{"compound": "amorphous InGaZnO4 with a low mass density of 4.75 g cm⁻³", "system": "O atom (bonded to 1 In, 1 Ga and 1 Zn; to 2 In and 1 Ga without the defect; 2.87 Å from the defect) at an O vacancy holding one H (charge -1; as H on metal; the missing O was bonded to 2 In and 1 Zn; nearest metals Zn at 1.8 Å, In at 2.3 Å, In at 2.3 Å, Ga at 3.2 Å and Ga at 3.7 Å)", "method": "HSE06 on r2SCAN geometries", "remark": "such values missed their lab check; a learned potential made the glass; metals trap two of the electrons, and in HSE06 such forms are almost never as stable as charge +1; the sign means little, as η is near 1", "¹⁷O quadrupolar coupling constant C_Q [MHz]": 5.24}